DFT results

Within r2SCAN, Sc₄ZrC₄(121) surface in I4/m, #87 is found to have a surface energy σ of 1.41 J m-2.
Within r2SCAN, Pb₂Ti₃O₈ in R3̄m, #166 is found to have a rigidity modulus of 37 GPa and a Young's modulus E of 89 GPa.
G-phase Mn₆Ni₁₆Si₇ was studied in r2SCAN, where its ΔHf equals -0.52 eV/atom.
YHf₅S₈ in Cm, #8 was studied in revTPSS, where its theoretical density equals 7.43 g/cc and its DOS at EF equals 0.32 per eV per atom.
Within r2SCAN+rVV10, LiBaGa₂AlN₄ in I4/m, #87 is found to have a V/N of 12.5 A^3/atom.
Sr₆Ti₅O₁₄(O₂)₂ in P2₁/c, #14 was studied in r2SCAN+U, where its compression modulus equals 134 GPa.
Within r2SCAN, Bi₃GaMo₂O₁₂ in P4̄, #81 is found to have a compression modulus of 64 GPa.
WSiO₅ in P4/n, #85 was studied in r2SCAN, where its area-averaged γ of the equilibrium crystal shape (ECS) equals 0.58 J m-2, its percentage of total facet area from the dominant form in the equilibrium morphology equals 47 %, its flatness of the Wulff polyhedron equals 4.06, its elongation ratio of the Wulff shape equals 1, its Wadell sphericity of the Wulff polyhedron equals 0.67 and its E_f of a 5 nm nanoparticle equals -2.514 eV/atom.
Within r2SCAN, niobium pentoxide in P4₁2₁2, #92 is found to have a calculated band gap of 2.66 eV. In the lab, Nb2O5 (phase not stated) shows a band gap of 3.4 eV (approximate).
Co₄(H₂PO₃)(H₃PO₂)(H₂PO₂)₂Cl₅·3H₂O in P1, #1 was studied in r2SCAN+U+rVV10, where its theoretical density equals 2.67 g/cc and its energy relative to the most stable decomposition products equals 27 meV/atom.
strontium hydrogen phosphate in P2₁2₁2₁, #19 was studied in HSE06, where its calculated minimum direct band gap equals 7.09 eV, its theoretical density equals 3.59 g/cc and its energy relative to the most stable decomposition products equals 33 meV/atom. When SrHPO4 (phase not stated) is measured, the density is 3.544 g/cm³ (288 K).
Within r2SCAN, Hf₃CO₄ in Pnma, #62 is found to have a compression modulus of 226 GPa.
Within r2SCANh, Zn₁₃InAsS₁₃ in R3, #146 is found to have a total magnetic moment per atom of 0.00 μ_B/atom.
Within r2SCAN, Mg₁₅GaSi₁₅BAs₃₂(101̄) surface in P1, #1 is found to have a surface energy σ of 0.70 J m-2.
ScTa₂AlB₄(112̄0) surface in P6₃/mmc, #194 was studied in r2SCAN, where its surface energy σ equals 3.03 J m-2.
AgMg₃Pd(PO₄)₃(120) surface in Imma, #74 was studied in r2SCAN+rVV10, where its surface energy σ equals 1.08 J m-2.